Calculated properties

MgAg₂SiSSe₃ (#8), Au_Ag defect, sublattice concentration 1/8
functional: r2SCAN meta-GGA
remark: doubtful: a label or description may not fit the structure that was computed
average of the 4 shortest interatomic distances from the doping site: 2.742 Å

γ-indium monoselenide, Li_In defect (site 1 of 2), doped with 25% lithium
functional: rVV10
average of the 4 shortest interatomic distances from the doping site: 2.565 Å
relative change in volume per atom: -10.68 %

NaAg₃TiTe₄ (#215), Hg_Ag defect, sublattice concentration 1/12
functional: r2SCAN meta-GGA
average of the 4 shortest interatomic distances from the doping site: 2.865 Å
relative change in volume per atom: 1.143 %

Ga2Al2NP3 (Pm), O substituting for N (next to 2 Al and 2 Ga), 1 in 4
functional: r2SCAN meta-GGA
remark: doubtful: a label or description may not fit the structure that was computed
average of the 4 shortest interatomic distances from the doping site: 2.252 Å

CdHg₂Se₃ (#9), Sb_Cd defect, doped with 25% antimony
functional: r2SCAN meta-GGA
average of the 4 shortest interatomic distances from the doping site: 2.765 Å
relative change in volume per atom: -0.504 %

wurtzite-stannite Ag₂HgSnSe₄, Mo_Ag defect, sublattice concentration 1/8
functional: r2SCAN meta-GGA
average of the 4 shortest interatomic distances from the doping site: 2.395 Å
relative change in volume per atom: 1.048 %

sodalite-type tetracalcium trialuminate, Rh_Al defect, sublattice concentration 1/12
functional: r2SCAN meta-GGA
average of the 4 shortest interatomic distances from the doping site: 1.956 Å
relative change in volume per atom: -1.152 %

silica (#12), Ag_Si defect (site 2 of 3), sublattice concentration 1/12
functional: r2SCAN meta-GGA
average of the 4 shortest interatomic distances from the doping site: 1.956 Å
relative change in volume per atom: -0.488 %

diplatinum silicide (#157), vanadium replacing platinum (4-fold site), sublattice concentration 1/18
functional: DFT (PBEsol)
remark: doubtful: a reported test of magnetic order or of stability may not show what is said of it
average of the 4 shortest interatomic distances from the doping site: 2.475 Å
relative change in volume per atom: 0.132 %

chalcopyrite copper gallium sulfide (#122), Ti_Ga defect, doped with 25% titanium
functional: HSE06 hybrid DFT
remark: doubtful: two programs disagree under PBEsol
average of the 4 shortest interatomic distances from the doping site: 2.359 Å
relative change in volume per atom: 1.492 %

NaBH4 (P42/nmc), Al substituting for B, 1 in 8
functional: r2SCAN meta-GGA
average of the 4 shortest interatomic distances from the doping site: 1.601 Å
relative change in volume per atom: 7.235 %

lithium oxide (#225), Sb_Li defect, sublattice concentration 1/16
functional: HSE06 hybrid DFT
average of the 4 shortest interatomic distances from the doping site: 2.305 Å
relative change in volume per atom: 18.54 %

Na2H4BO4Cl (P4/nmm), I substituting for Cl, 1 in 4
functional: r2SCAN meta-GGA
remark: doubtful
average of the 4 shortest interatomic distances from the doping site: 2.446 Å

niobium monoxide (#221), Ba_Nb defect, sublattice concentration 1/12
functional: DFT (PBEsol)
average of the 4 shortest interatomic distances from the doping site: 2.358 Å
relative change in volume per atom: 5.662 %

HgZn₇S₇Te (#6), Cl_S defect (site 4 of 7), doped with 14.3% chlorine
functional: r2SCAN meta-GGA
average of the 4 shortest interatomic distances from the doping site: 2.829 Å
relative change in volume per atom: 8.142 %

In3As2Sb (Cmc21), Pb substituting for In (site 3 of 3), 4.17% Pb
functional: r2SCAN meta-GGA
remark: doubtful: the k-mesh, or the interpolation on it, may be too coarse
average of the 4 shortest interatomic distances from the doping site: 2.847 Å